Crystal, Symmetry, System, Method, Result, measured
orthorhombic Ag1 Cs2 P1, "Cmcm, No. 63", "gap: HSE06, wavelength: 589, thickness: 500", "PBE with independent particles and HSE06's gap, where absorption reaches 1 per μm", E(α = 1 μm⁻¹) 1.94 eV, -
rhombohedral lanthanum sesquitelluride, "R-3c, No. 167", -, r2SCAN+rVV10, density 6.39 g cm⁻³; energy above the convex hull of competing phases 78 meV atom⁻¹; energy of cohesion 5.00 eV atom⁻¹, "La2Te3 (I-43d): cohesive energy 4.76 eV per atom (heats of formation); La2Te3 (Th3P4-defect structure, I-43d): density 6.6 g/cm³"
tetragonal F3 I1 Ti1, "P4/nmm, No. 129", -, r2SCAN+D4, theoretical VBM–CBM gap 0.19 eV, -
cubic cesium sodium lanthanum bromide, -, -, r2SCAN+rVV10, formation energy per atom -2.11 eV atom⁻¹, -